DFT results

Calculations on W substituting for Sc at the Σ3 (112)[1-10] symmetric tilt grain boundary in L12 Al3Sc (one solute atom per 1.64 nm²) with r²SCAN (remark: not checked against measurements) yield an E_seg,min (from a substitutional site in bulk Al3Sc, negative if bound) of -1.23 eV.